| crystal | system | functional | remark | result |
|---|---|---|---|---|
| amorphous InGaZnO4 (cooled at 270 K/ps) | O atom (bonded to 2 In, 1 Ga and 1 Zn at 1.90 to 2.28 Å), defect-free, quenched sample 8 | HSE06 on r2SCAN geometries | such values missed their lab check; a learned potential made the glass | C_Q(¹⁷O) 1.26 MHz |
| hydroxylated α-cristobalite SiO2(101) (single silanols, 4.9 OH/nm²) | surface O atom (bonded to H and Si, and to Hf of the adsorbate; level with the adsorbate-free surface's top heavy atom) beside intact adsorbed Hf(OEt)4, coverage 0.61 per nm² | r2SCAN on r2SCAN+rVV10 geometries | at best metastable, as a reacted form is lower | O Bader charge (ground state) -1.50 e; atoms-in-molecules (AIM) charge on O with the core vacancy present and its charge counted -0.91 e |